When the elementary step *CHOH → *HCO + *H on the Ni/Si-terminated (010) facet of NiSi in the cell setting with b < a < c is calculated with harmonic transition-state theory on optB88-vdW//rev-vdW-DF2 (remark: the same calculation in rev-vdW-DF2 missed its lab check on barriers), the log₁₀ of the forward rate constant k<sub>f</sub> (s⁻¹) at 200 °C is 8.5, the log₁₀ of the forward rate constant k<sub>f</sub> (s⁻¹) at 300 °C is 9.3, the log₁₀ of the forward rate constant k<sub>f</sub> (s⁻¹) at 400 °C is 9.9 and the log₁₀(k_−1/s⁻¹), reverse step, per site with θ = 1 for each reacting adsorbate, T = 300 °C is 1.4.
We ran harmonic transition-state theory on RPBE//rev-vdW-DF2 on the reaction C2H5* → C2H4* + H* on Ir(111) and found that its log₁₀ of the forward rate constant k<sub>f</sub> (s⁻¹) at 200 °C is 7.4, its log₁₀ of the forward rate constant k<sub>f</sub> (s⁻¹) at 300 °C is 8.3, its log₁₀ of the forward rate constant k<sub>f</sub> (s⁻¹) at 400 °C is 8.9 and its log₁₀(k_−1/s⁻¹), reverse step, per site with θ = 1 for each reacting adsorbate, T = 300 °C is 6.8.